InNa3Sc2Se6 (C2/m, #12); r2SCAN; Sc 3d electron count per atom (filled states): 1.6; In 5s electron count per atom (filled states): 1.0; In 5s-band center vs. VBM (occupied states): -5.74 eV; In 5p electron count per atom (filled states): 1.6; Se 4p electron count per atom (filled states): 4.9; Se 4p-band center vs. VBM (occupied states): -1.85 eV
Br6PtSr (C2/c, #15); r2SCAN+rVV10; mean atomic volume: 29.3 Å³ per atom
AsRb (P212121, #19); r2SCAN+rVV10; electron density-of-states effective mass: 0.61 m₀; effective density of states in the conduction band at 300 K: 1.2e+19 cm^-3; spacing of the two lowest CBs: 0.41 eV; hole effective mass: 1.1 m₀; density-of-states mass md* for holes: 2.7 m₀; valence-band effective DOS at 300 K: 1.1e+20 cm^-3
CsPb2PuBr8 (P2/m); r2SCAN+rVV10; electron density-of-states effective mass: 8.3 m₀; effective density of states in the conduction band at 300 K: 6e+20 cm^-3; energy difference from the first conduction band to the next with the same spin: 0.00 eV; energy offset to the CBM of the other spin channel: 1.05 eV; density-of-states mass md* for holes: 11 m₀; valence-band effective DOS at 300 K: 9.4e+20 cm^-3